PtNi3Si4 (No. 6), Co(Ni) center (site 2 of 3), 1 in 12 / DFT-r2SCAN / DOS near EF (about ±0.4 eV) 0.268 states/eV per atom
palladium (No. 139), under +1% of biaxial strain in the (001) plane / DFT-PBEsol (remark: doubtful) / DOS near EF (about ±0.4 eV) 1.597 states/eV per atom
Nb6CN2 (No. 164), neutral Va(C) center, 36-atom cell / DFT-PBEsol / DOS near EF (about ±0.4 eV) 0.522 states/eV per atom
CoThSi3 (No. 107), As(Si) center (5-fold site), 1 in 15 / DFT-PBEsol (remark: doubtful: the average over energy may be far from the value at the Fermi level itself, and can even change the other way) / DOS near EF (about ±0.4 eV) 0.382 states/eV per atom
Mg2CuAuSn2 (P-4m2) / DFT-PBE / DOS near EF (about ±0.4 eV) 0.343 states/eV per atom
TiMoSi4 (P2/c), neutral Ti vacancy, 24-atom cell / DFT-r2SCAN / DOS near EF (about ±0.4 eV) 0.339 states/eV per atom
Sn6CuAu2Ag3 (No. 148) / RPBE / DOS near EF (about ±0.4 eV) 0.364 states/eV per atom
Ti3NbC2 (Imm2) / DFT-r2SCAN / DOS near EF (about ±0.4 eV) 0.576 states/eV per atom
ordered Ba0.5Sr0.5 (No. 221), Eu(Ba) center, 1 in 16 / DFT-r2SCAN / DOS near EF (about ±0.4 eV) 1.510 states/eV per atom / spin polarization near the Fermi level 5.08 % / M_tot per cell 7.19 Bohr magnetons / largest local magnetic moment (spin contribution) 7.318 Bohr magnetons
Ti2BaAs2O (No. 123) / DFT-r2SCAN / DOS near EF (about ±0.4 eV) 0.535 states/eV per atom
AlPtMo6 (No. 200) / optB86b-vdW / DOS near EF (about ±0.4 eV) 0.689 states/eV per atom
Cu6SbAsSe8 (No. 38) / DFT-PBEsol / DOS near EF (about ±0.4 eV) 0.390 states/eV per atom / mixing energy relative to Cu3SbSe4 and Cu3AsSe4 in the I-42m structure 1.925 meV atom⁻¹